Simulation summary

Within r2SCAN+rVV10, RuCp2 adsorbed on bare Ta(110) (coverage 0.81 × 10¹⁴ cm⁻², molecular state) (remark: partly dissociated, with a bond stretched by over 18%) is found to have a d_min(Ru_ads-Ta_surf) of 2.70 Å, a d_min(C_ads-Ta_surf) of 2.13 Å, a d_min(H_ads-Ta_surf) of 2.09 Å, a largest change in d(Ru–C) from the free to the adsorbed molecule of 1.095 Å, a largest C-C bond length change, adsorbed minus free molecule of 0.131 Å and a largest change in d(C–H) from the free to the adsorbed molecule of 0.083 Å.